[harmonic transition-state theory on RPBE//rev-vdW-DF2] reaction Cu(dmap)* + H* → Cu* + Hdmap* on Al/Cu-terminated η2-CuAl(001) (axes b < c < a), Hdmap: 1-dimethylamino-2-propanol, dmap: 1-dimethylamino-2-propoxide (remark: the saddle is only one stage's, and another may be higher; DFT didn't follow the whole path): log10 of the forward rate constant in s⁻¹ at 200 °C, per site at unit coverages = -9.6, log10 of the forward rate constant in s⁻¹ at 300 °C, per site at unit coverages = -5.7, log10 of the forward rate constant in s⁻¹ at 400 °C, per site at unit coverages = -2.9, log10 of the reverse rate coefficient in s⁻¹ per surface site at 300 °C, for unit coverages of the reacting species = 6.2
[transition-state theory on HSE06-D3(BJ)//r2SCAN+rVV10] amorphous Si₂N₂O with NH₂, OH and NH surface densities of 1.7, 3.4 and 3.4 nm⁻², respectively, etch step (*N)(*O)2Si(NH2) + HF(g) → (*N)(*O)SiF(NH2) + *OH (HF breaking the Si-O back bond), fourfold-coordinated Si, initially 1.63/1.64 Å from its O neighbors and 1.71/1.72 Å from its N neighbors, 1.63 Å bond dissociates, 1.18 nm² simulation cell (remark: r2SCAN+rVV10 missed its lab check on barriers; its edge-sharing tetrahedra may be unusually reactive; one patch of a glass that a learned potential made; one site of one small amorphous model; the surface is metastable, as it has a lower form): log10 reaction rate (s⁻¹ per free site, from gas, 1 Torr, 250 °C) = -0.1, log10 reaction rate (s⁻¹ per free site, from gas, 1 Torr, 600 °C) = 0.9, log₁₀ of the surface reaction rate constant k (s⁻¹) from the adsorbed state at 25 °C = -6.1, log₁₀ of the surface reaction rate constant k (s⁻¹) from the adsorbed state at 250 °C = 2.2, log₁₀ of the surface reaction rate constant k (s⁻¹) from the adsorbed state at 600 °C = 6.6
[HISS] Al₂O₃/Al₀.₂₅Ga₀.₇₅N(0001) interface with a nearby aluminum vacancy, interface 1: Ga-polar Al₀.₂₅Ga₀.₇₅N(0001) against Al₂O₃, site 3.4 Å into Al₀.₂₅Ga₀.₇₅N with 4 N neighbours (remark: one site in one model; the same calculation in HSE06 missed its lab check): Fermi level position above the Al₀.₂₅Ga₀.₇₅N VBM where the stable charge state changes between 0 and -1 = 1.84 eV, Fermi level position above the Al₀.₂₅Ga₀.₇₅N VBM where the stable charge state changes between -1 and -2 = 2.36 eV, Fermi level position above the Al₀.₂₅Ga₀.₇₅N VBM where the stable charge state changes between -2 and -3 = 3.01 eV
[PBEsol] TiSi2 in Fddd, randomly placed Mg atoms on Ti sites, 2.9 per 100 lattice sites, or 9% of the Ti sites: typical Mg–Mg NN distance = 4.52 Å, typical interatomic distance from magnesium to the closest titanium atom = 3.17 Å, typical interatomic distance from magnesium to the closest silicon atom = 2.61 Å, typical Ti–Ti NN distance = 3.18 Å, typical interatomic distance from titanium to the closest silicon atom = 2.54 Å, typical Si–Si NN distance = 2.51 Å
[HSE06 on r2SCAN geometries] amorphous ternary oxide containing indium and zinc in a mole ratio of 2 to 1, In atom (bonded to 5 O; 2.69 Å from the defect) at interstitial H (charge -1; as a hydroxyl; nearest metals In at 2.4 Å, In at 2.7 Å, In at 2.7 Å, In at 3.3 Å and In at 3.4 Å) (remark: such values missed their lab check, which had only other elements; a learned potential made the glass; it may ionize in a larger cell; metals trap two of the electrons, and in HSE06 such forms are almost never as stable as charge +1): indium-115 quadrupolar coupling C_Q = 181 MHz
[r2SCAN] amorphous In-Ga oxide (In:Ga = 1:2), O atom (bonded to 1 In and 2 Ga; 3.97 Å from the defect) at an O vacancy (charge +2; the missing O was bonded to 2 In and 1 Ga; nearest metals Ga at 2.1 Å, In at 2.2 Å, In at 2.4 Å, Ga at 2.9 Å and Ga at 3.4 Å) (remark: not checked against measurements; a learned potential made the glass; without the cell's charged background, about 0.2 eV higher per unit of positive charge; with the core hole its sign may differ): ΔE_B(O 1s, initial state) with respect to the pristine-film O average = -0.09 eV, initial-state O 1s core-level binding energy shift relative to the same atom in the defect-free structure = 0.07 eV
[r2SCAN] Mn substituting for Si at the tetragonal MoSi₂(110)/N-terminated TiN(111) coincidence interface, areal solute density 1/0.71 nm⁻², commensurate 4:9 surface cells, θ = 0.1°, ε(TiN) = 0.9%, 0.6% (remark: this method missed its lab check; an idealized interface, with no sites tried inside the TiN; the host has moments that may be an artifact; the fracture surfaces are metastable): Rice-Wang strengthening energy per solute atom (positive = strengthening, negative = embrittling), solute remaining on the TiN surface = -0.68 eV, solute-induced change in the work of separation per unit area, with the solute left on the TiN fracture surface = -0.15 J m⁻²
[r2SCAN] ZB gallium(III) arsenide, N_{As}-V_{As}, spin-polarized, total moment 0 μB at charge state +1 and 1 μB at charge state 0 (remark: one charge is never the lowest (negative U); such values missed their lab check): E(q = +1, R_eq of q = 0) − E(q = +1, R_eq of q = +1) = 0.45 eV, Huang–Rhys factor on the q = +1 potential energy surface, starting from the q = 0 structure = 32, effective phonon energy ħΩ in charge state +1, along the +1/0 configuration coordinate = 14 meV, E(q = 0, R_eq of q = +1) − E(q = 0, R_eq of q = 0) = 0.47 eV, Huang–Rhys factor on the q = 0 potential energy surface, starting from the q = +1 structure = 34, effective phonon energy ħΩ in charge state 0, along the +1/0 configuration coordinate = 14 meV
[r2SCAN molecular dynamics] aminated m-HfO₂(001) (μ-NH₂: 3.8 per nm², μ-OH: 3.8 per nm²), recoil ejection of O from the surface, 1.06 nm² slab at 0 K, O launched at 12.42 eV along the outward normal from 2.63 Å below the top atom, 3 bonds to substrate Hf, single run: height gained by the oxygen atom after 42.02 fs = 3.55 Å, height gained by the oxygen atom after 51.02 fs = 4.01 Å, height gained by the oxygen atom after 63.02 fs = 4.55 Å, height gained by the oxygen atom after 75.02 fs = 5.05 Å
[HSE06] 4H-silicon carbide in P6₃mc, C_{Si}-F_{C}, 4H polytype, charge 0, spin 1/2, on the hexagonal site of Si and the quasi-cubic site of C, about Cs symmetry, nucleus: C with 1 C at 1.57 Å and 3 Si at 1.91 to 2.00 Å, 1.57 Å from the atom with the most spin: principal ¹³C hyperfine coupling constant of smallest magnitude = -24.5 MHz, ¹³C hyperfine tensor eigenvalue with the second-largest absolute value = -25.7 MHz, A(¹³C) principal value (largest in magnitude) = -26.8 MHz, core contribution to A_iso(¹³C) = 2.94 MHz
[r2SCAN] amorphous ternary oxide containing indium and zinc in a mole ratio of 5 to 1, O atom (bonded to 3 In at 2.06 to 2.17 Å), sample 4, generated by quenching, no defect introduced (remark: such values missed their lab check; a learned potential made the glass): ¹⁷O quadrupole coupling C_Q (eQV_zz/h) = 4.22 MHz, electric field gradient asymmetry parameter = 0.49
[rev-vdW-DF2] H-transfer step from adsorbed CH₃NCH to the Ni(111) surface, CH₃NCH* → CH₃NC* + H*: length of the breaking C-H bond in the transition state = 1.55 Å, magnitude of the imaginary vibrational wavenumber at the saddle point, slab kept rigid = 724 cm^-1, total net Bader charge of the adsorbed species in the TS geometry = -0.41 e, ΔZPE‡ (forward) = -0.16 eV